Calculated properties

crystal, space group, method, net magnetization [μ_B/atom]
monoclinic MnScTiO₅, "P2₁/c, No. 14", r2SCAN+U, 0.50